Computed values

[PBE0-D3(BJ)] gas-phase reaction Ir(iPr-amd)(cod) → Ir(iPr-amd) + cod, cod: 1,5-cyclooctadiene, iPr-amd: N,N'-diisopropylacetamidinato: shortest Ir-C separation between the reactant's central atom and its leaving ligand = 2.088 angstrom, longest Ir-C(leaving ligand) distance in the reactant geometry = 2.116 angstrom, total Wiberg-Mayer bond order to the dissociating ligand = 2.30, sum of Bader atomic charges over the leaving ligand in the reactant = -0.26 e, De to unrelaxed fragments = 654 kJ mol⁻¹